First-principles data

PBE+D3(BJ) gives AlAs2B in P-3m1 a formation energy from the elements of 0.2 eV atom⁻¹. MACE-MPA-0+D3(BJ) (machine-learned potential) predicts that Hg4Mg2Se3Te3 in P3m1 has a formation energy from the elements of -0.4 eV atom⁻¹. DFT-PBE predicts that ordered Sn0.5Si0.5C in P63mc has a m_h* (harmonic average over directions) of 0.476 m₀, a polycrystalline shear modulus in the Voigt-Reuss-Hill approximation of 114.3 GPa, a VRH-averaged elastic modulus E of 276.6 GPa, an elastic stiffness coefficient c11 of 322.0 GPa and an elastic stiffness coefficient c12 of 86.07 GPa. DFT-PBE gives LuBiAl2O6 in Fm-3m (at 3 GPa) a theoretical minimum vertical band gap of 2.219 eV. SevenNet-l3i5 (machine-learned potential) predicts that Sr2HfSnO6 in I4/m has a lowest optical phonon frequency at Γ (imaginary shown as negative) of -85.40 cm-1. DFT (LDA) gives Be12Co in I4/mmm a theoretical E_g of 0.0 eV. rev-vdW-DF2 predicts that PbC2O4 in P-1 (-0.5% biaxial strain in the (001) plane) has a mean atomic volume of 13 Å3/atom. DFT-PBEsol gives Ge2N4Sn in R3m an electron effective mass of 0.15 m₀. SCAN gives Bi2O5Pb2 in P21/c (remark: doubtful: it includes the strain energy of another functional's geometry) a formation energy from the elements of -1.1 eV atom⁻¹. HSEsol predicts that AlCr2Se6Ta in R3 has a net magnetic moment μ of 0.4 Bohr magnetons per atom. PET-OMAD-S (machine-learned potential) predicts that YScPb in I4/mmm (-1.5% biaxial strain in the (001) plane) has a strain energy E_s of 4.381 meV/atom and an average in-plane stress (tensile positive) of -1.803 GPa. DFT (LDA) predicts that C54 Ge2Ti has a DOS within ~0.2 eV of E_F of 0.372 states/eV per atom. DFT-PBE gives HfMoN2 in P-3m1 (+3% biaxial strain in the (0001) plane, other dimensions held) a strain energy E_s of 33.79 meV/atom and an average in-plane stress (tensile positive) of 15.76 GPa. DFT-PBEsol predicts that theta-Al2O3 in C2/m (+4.5% shear strain between [010] and [100]) has an electron effective mass of 0.38 m₀. DFT-PBEsol predicts that BaHf2O6Pb in P4/mmm (at 2.5 GPa) has a cell length a of 4.120 Å, a lattice constant c of 8.235 Å, a D_calc of 9.475 g/cm^3, a mean distance to the closest neighbouring atom of 2.226 Å, a distance from lead to the closest atom in its first coordination shell of 2.909 Å and a longest Pb bond length in the first coordination shell of 2.913 Å. DFT (LDA) predicts that shandite-type Pb2Pd3S2 has a formation energy from the elements of -0.5 eV atom⁻¹. PET-MAD-S 1.6 (machine-learned potential) predicts that Li5AuCl6 in C2/m has a polycrystalline shear modulus in the Voigt-Reuss-Hill approximation of 10.37 GPa, a VRH-averaged elastic modulus E of 27.63 GPa, a Hill-averaged Poisson ratio of 0.332, a polycrystalline P-wave velocity of 3.537 km s⁻¹, a transverse sound velocity v_t of the polycrystalline aggregate of 1.772 km s⁻¹ and a Θ_D (elastic) of 223.3 K. DFT-PBEsol predicts that BaCaNb2O6 in P4/mmm (-2% biaxial strain in the (001) plane) has a lattice strain Δd/d_0 of the (001) planes of 1.301 %. DFT-PBEsol predicts that Cs2HF in R-3m (-1.2% uniaxial strain along [0001]) has a theoretical minimum vertical band gap of 3.330 eV. DFT-PBE gives GaInN6Sc4 in C2/m a distance from nitrogen to the closest atom in its first coordination shell of 2.202 Å and a longest N bond length in the first coordination shell of 2.303 Å. DFT (r2SCAN) gives a sheet of H2O2Zn (+0.5% biaxial strain in its plane) a theoretical minimum vertical band gap of 2.988 eV. SevenNet-0 (machine-learned potential) predicts that HfSi4TiW2 in Pm has a bulk modulus B of 159 GPa. GW (G₀W₀@PBE) predicts that AsF5 in I4/m has a theoretical E_g of 7.7 eV. DFT-PBEsol gives Al10Ni3Rh2 in P4/mmm a mean atomic volume of 16 Å3/atom. DFT-PBEsol predicts that ordered Hg0.25Zn0.75S in P3m1 (-1% biaxial strain in the (10-10) plane) has a mean atomic volume of 20 Å3/atom. DFT-PBE predicts that GaAlN2 in Cm (-1.2% biaxial strain in the (100) plane) has a m_h* (harmonic average over directions) of 0.652 m₀, a strain energy E_s of 4.384 meV/atom and an average in-plane stress (tensile positive) of -5.318 GPa. DFT-PBE gives HfS4Sn in Cmmm (-1.6% biaxial strain in the (001) plane) a DOS within ~0.2 eV of E_F of 0.121 states/eV per atom, a strain energy E_s of 4.405 meV/atom and an average in-plane stress (tensile positive) of -1.849 GPa. DFT-PBE gives ordered Sc0.5Al0.5N in Pna21 a D_calc of 3.356 g/cm^3, a mean distance to the closest neighbouring atom of 1.947 Å, a cell length a of 5.784 Å, a lattice parameter b of 6.790 Å, a lattice constant c of 5.037 Å and a minimum Al–neighbor distance d_min of 1.891 Å. DFT-PBEsol predicts that AlNb3PtTa3 in R3 (on the lattice of Nb3Mo3PtAl) has a DOS within ~0.2 eV of E_F of 1.262 states/eV per atom. DFT-PBE gives AlO3Sc in Cm (-2% biaxial strain in the (100) plane) a theoretical E_g of 3.8 eV. DFT-PBE predicts that SnZrSe4 in I-4 has an electron effective mass of 0.71 m₀. DFT-PBE predicts that WMo in Cmmm (+2% biaxial strain in the (100) plane) has a mean atomic volume of 16 Å3/atom.